First-principles data

Within transition-state theory on rev-vdW-DF2//r2SCAN+rVV10, (1-ethyl-1,4-cyclohexadiene)(ethylbenzene)ruthenium adsorbed on a full inhibitor layer of bis(dimethylamino)dimethylsilane (bound by SiMe2(NMe2)2 + H* → SiC4H12N* + C2H7N; 2.1 per nm²) on amorphous SiO2 with 4.1 OH/nm² (surface cell area 1.45 nm², p = 10 Pa) (remark: not checked against measurements; one patch of a glass that a learned potential made; the slab has a lower form; with estimated vibrations) is found to have a log10 of the equilibrium fractional coverage by the intact molecule, ignoring reactions (250 °C) of -8.5.
Within DD-PBE0, Cl on O's site in amorphous In-Ga oxide (In:Ga = 1:1) (at an O site originally bonded to Ga at 1.84 Å, Ga at 1.84 Å, In at 2.18 Å) (remark: a learned potential made the glass; not checked against measurements; one site in one model; the ion has left its site, so it's more like an interstitial near a neutral vacancy) is found to have a transition level below conduction band (+1/-1) of -0.27 eV.
Within r2SCAN+rVV10, polar o-HfO2 with 18.8% of the cations replaced by Yb and 4.69% of the O sites left vacant as compensation (fully relaxed, single Hf26Yb6O61 SQS) (remark: the polar phase is strongly distorted; a more distorted form of the stress-free polar phase is lower) is found to have an effective coordination number of Yb of 6.8, a mean bond length of Yb of 2.258 Å, an effective coordination number of Hf of 6.5, a mean bond length of Hf of 2.126 Å, an effective coordination number of O of 3.4 and a mean bond length of O of 2.145 Å.
Within PBEsol, the band of the Ge-Si stretch of SiH bonded to Ge and two Si (mixed with the motion of the slab's own bonds; one mode per cell) at the reacting site after the step SiH2* → SiH* + H* (bridging neighbouring atoms of two dimers in one row (Si and Ge)) on otherwise unpassivated Si(001)-2×1 surface (computational cell 2.4 nm² in area) (remark: not checked against measurements; the product may have lower forms; less sure, as it couples to atoms that were held; rough, from few k-points) is found to have an infrared intensity (per cell, summed over both in-plane directions) of 45 km/mol.
Within HSE06-D3(BJ)//r2SCAN+rVV10, the reaction Ti* + 4 F* → Ti vacancy + TiF4(g) at a top Ti atom (originally bonded to 4 O and 2 F) on fluorinated anatase TiO2(101) at 10.3 F/nm² (periodic surface cell, 1.16 nm² in area) (remark: not checked against measurements) is found to have a desorption energy of the etch product of 3.62 eV.
Within HSE06 on r2SCAN+rVV10 geometries, Sc-doped tetragonal (P42/nmc) ZrO2 with Sc on 6.25% of cation sites and compensating vacancies on 1.56% of O sites (in-plane cell vectors of the polar phase's (001) plane scaled by 0% biaxial strain, own orientation of lowest energy, one special quasi-random Zr30Sc2O63 cell) (remark: not checked against measurements) is found to have a theoretical band gap (counting any defect levels) of 5.49 eV.
Within ωB97M-V/SMD//B3LYP-D4, H3PO4-mediated Si–N bond cleavage in the Si(OH)2F-NHSiH3 cluster model of SiN_x in water (3 additional explicit water molecules, 1 M etchant, associative mechanism) (remark: this method missed its lab check) is found to have a Gibbs energy of the reactant complex relative to the separated reactants (25 °C) of 14.7 kJ/mol, a Gibbs energy of the first transition state relative to the separated reactants (Si-O forms, 25 °C) of 29.9 kJ/mol, a Gibbs energy of the first intermediate relative to the separated reactants (adduct, 25 °C) of 23.2 kJ/mol, a Gibbs energy of the second transition state relative to the separated reactants (H transfer, 25 °C) of 36.2 kJ/mol, a Gibbs energy of the second intermediate relative to the separated reactants (adduct, 25 °C) of -0.5 kJ/mol and a Gibbs energy of the third transition state relative to the separated reactants (Si-N breaks, 25 °C) of 18.7 kJ/mol.
An O atom (neighbours Ga at 1.91 Å (which has 5 O), Zn at 1.94 Å (3 O), In at 2.12 Å (5 O); 2.93 Å from the defect) at an O vacancy (charge +1; the missing O was bonded to 1 In, 1 Ga and 2 Zn; nearest metals Ga at 1.6 Å, In at 2.1 Å, Zn at 2.5 Å, Zn at 2.5 Å and Zn at 3.7 Å) in amorphous InGaZnO4 (cooled at 3 K/ps) was studied in r2SCAN (remark: not checked against measurements; a learned potential made the glass; this form is never the stable one in HSE06), where its isotropic ¹⁷O hyperfine coupling equals -42.9 MHz, its principal ¹⁷O hyperfine value (smallest in size) equals -29.6 MHz, its principal ¹⁷O hyperfine value (middle in size) equals -30.0 MHz and its principal ¹⁷O hyperfine value (largest in size) equals -69.1 MHz.
a free-standing (011) film of 8 cation layers cut from polar orthorhombic (Pca21) Hf0.5Zr0.5O2 (polar axis c, Hf and Zr in alternate planes, with 1 × (Cl⁻ added on the positive face and H⁺ added on the negative face) per 37 Å² cell) was studied in one-shot HSE06 on r2SCAN+rVV10 orbitals and geometries (remark: not checked against measurements; sensitive to the arrangement of H; the k-mesh can miss a band edge), where its ionisation energy (polarization's positive face) equals 9.09 eV, its ionisation energy (polarization's negative face) equals 6.44 eV, its electron affinity (polarization's positive face) equals 4.03 eV, its electron affinity (polarization's negative face) equals 1.37 eV and its theoretical band gap (counting any surface states) equals 5.07 eV.
A substrate-free layer, 0.44 nm thick, parallel to the (110) plane of cubic Au [Fm-3m] (number of atomic layers: 3, T: 300 K, transport axis: [001]) was studied in r2SCAN (remark: not checked against measurements), where its ballistic conductance per width (Fermi level shifted by -0.2 eV) equals 4.77 G₀/nm, its ballistic conductance per width (Fermi level shifted by -0.1 eV) equals 4.91 G₀/nm, its ballistic conductance per width (Fermi level shifted by +0.1 eV) equals 5.14 G₀/nm and its ballistic conductance per width (Fermi level shifted by +0.2 eV) equals 5.20 G₀/nm.
Within r2SCAN+rVV10, a pseudomorphic Ti film on Pt(110) (remark: this method missed its lab check on wetting; the program warned about an electronic state; the slab's magnetism may be an artefact) is found to have an energy per atom to add monolayer 1 from the unstrained bulk metal (negative if it wets) of -2.17 eV, an energy per atom to add monolayer 2 from the unstrained bulk metal of 0.47 eV, an energy per atom to add monolayer 3 from the unstrained bulk metal of -0.20 eV, a change in surface energy from the first monolayer, against the bulk metal of -3.19 J/m², a binding energy per atom of the first monolayer against free atoms (positive if bound) of 7.05 eV and an energy per atom to bury the first monolayer under the substrate's top layer of -0.64 eV.
Within HSE06 on r2SCAN geometries, an O atom (neighbours Zn at 1.90 Å (which has 4 O), Zn at 1.93 Å (4 O), Zn at 2.05 Å (4 O), In at 2.30 Å (5 O); 2.5 Å from the defect) at interstitial H (charge 0; as H on metal; nearest metals Zn at 1.8 Å, In at 2.0 Å, Zn at 2.8 Å, Zn at 2.9 Å and Zn at 3.0 Å) in amorphous In-Zn oxide (In:Zn = 1:5) (remark: a learned potential made the glass; the structure isn't a minimum in HSE06; this form is never the stable one in HSE06) is found to have a net s spin on the atom (in its PAW sphere) of 0.004 electrons and a net p spin on the atom (in its PAW sphere) of 0.064 electrons.
a slab model of the orthorhombic Pca21 HfO2 (011) surface (free-standing, 8 cation layers) (biaxially strained by +1.5%, bare surfaces, polar axis [001]) was studied in PBEsol on r2SCAN+rVV10 geometries (remark: not checked against measurements; it may have no barrier to the lower form; only metastable), where its vacuum level at the polarization's positive face minus that at its negative face equals -1.56 eV.
An In atom (bonded to 6 O at 2.07 to 2.41 Å) in amorphous In-Ga oxide (In:Ga = 3:1) (defect-free, quenched sample 4) was studied in LAK on r2SCAN geometries (remark: such values missed their lab check, which had only other elements; a learned potential made the glass), where its quadrupole coupling C_Q of ¹¹⁵In equals -166 MHz.
Within HSE06, wurtzite GaN co-doped with Zn (8.33% of cation sites) and Si (8.33% of cation sites) (single-domain, fully relaxed Ga40Zn4Si4N48 supercell, one special quasi-random structure) (remark: the same calculation in r2SCAN+rVV10 missed its lab check) is found to have a piezoelectric constant d33 of 2.5 pm/V, a piezoelectric constant d31 of -1.3 pm/V, a piezoelectric constant d15 of -2.9 pm/V and a piezoelectric constant d33,f of a clamped film (along c) of 1.81 pm/V.
the gas-phase dissociative ionization e⁻ + SO2Cl2 → SO2Cl⁺ + Cl + 2 e⁻ was studied in r2SCAN-D4//ωB97X-D3(BJ) (remark: not checked against measurements), where its thermochemical threshold energy at 0 K equals 12.49 eV.
one Mo atom filling a single Ir vacancy 0.3 Å beneath the Al/Ir-terminated (110) facet of IrAl was studied in rev-vdW-DF2 (remark: run without spin, though it may be magnetic), where its height of Mo above the clean surface's top atoms equals -0.09 Å, its displacement of Mo from the lattice site equals 0.17 Å, its distance from Mo to the nearest Al equals 2.69 Å, its distance from Mo to the nearest Ir equals 2.72 Å, its Bader charge of Mo equals -0.02 e and its largest displacement of a host atom equals 0.30 Å.
Within ωB97M-V//PBE0-D3(BJ), the gas-phase reaction Si(OMe)3(iPr-amd) → Si(OMe)3 + iPr-amd (iPr-amd: N,N'-diisopropylacetamidinato) (remark: not checked against measurements) is found to have a bond dissociation enthalpy at 298 K of 436.8 kJ/mol, a Gibbs energy of reaction at 298 K and 1 bar of 367 kJ/mol, a Gibbs energy of reaction at 500 K and 1 bar of 320 kJ/mol and a Gibbs energy of reaction at 700 K and 1 bar of 274 kJ/mol.
Within r2SCAN+rVV10//rev-vdW-DF2, the reaction RhCp(CO)2* + O* → Rh(CO)2* + cyclo[CH(O)CHCHCHCH]* on Rh(111) (remark: the same calculation in rev-vdW-DF2 missed its lab check; only an estimate, as no saddle converged; the slab's lower magnetic state isn't used) is found to have an activation barrier from the separately adsorbed reactants of 1.91 eV.
Within r2SCAN, N_i in a stack of amorphous Al2O3 between Mo(110) electrodes at 6.2 excess O per square nanometre (1.3 Å from the outermost atomic plane of the electrode at interface 1, 8.9×10¹³ cm⁻²) (remark: one site in one model; the defect moves or rebonds away from this site) is found to have a number of Bader electrons that the electrode gains from the defect of -1.19, a length of the N atom's shortest bond, to Al of 1.87 Å and a Bader charge of the N atom of -1.57 e.
Within r2SCAN+rVV10, the reaction Ru(chd)(CO)3 → Ru(chd)(CO)2* + CO* (Ru(chd)(CO)3 = tricarbonyl(1,3-cyclohexadiene)ruthenium) on pristine Cu(111) (0.88 nm² of surface per supercell) is found to have a Ru-C distance at the transition state (a bond that the reaction breaks) of 2.50 Å, a lower bound on the transition state's imaginary frequency of 165 cm-1 and a zero-point correction to the transition-state energy (relative to the separated reactants) of -0.07 eV.
Within LDA, rock salt Ga0.75Sc0.25N with Y on 16.7% of the cation sites (stress-free, one quasi-random Ga28Sc12Y8N48 cell) (remark: not checked against measurements) is found to have a lattice constant a of 4.394 Å.
an isolated neutral Ru–Pd atom pair (lowest-lying state found, rV(r)/(Z_1Z_2) in atomic units) was studied in scalar-relativistic r2SCAN (remark: not checked against measurements), where its screening function (0.8 Å apart) equals 0.0152, its screening function (0.9 Å apart) equals 0.0100, its screening function (1 Å apart) equals 0.00671, its screening function (1.1 Å apart) equals 0.00453, its screening function (1.2 Å apart) equals 0.00306 and its screening function (1.3 Å apart) equals 0.00206.
Within B3LYP-D4/C-PCM, the first transition state in the aqueous cleavage of the Si-N bond of Si(NH2)2F-NHSiH3 (a cluster model of silicon nitride) by OH⁻ with N(CH3)4⁺ (3 further explicit waters, etchant at 1 mol/L, its parts already together, associative path; at this point: Si-O forms and H transfer) is found to have a Si-N distance (bond to the leaving group) of 1.719 Å, a magnitude of the imaginary frequency of 86 cm-1, a Si-O distance (forming bond) of 2.652 Å and an angle between the forming bond and the bond to the leaving group of 80 degrees.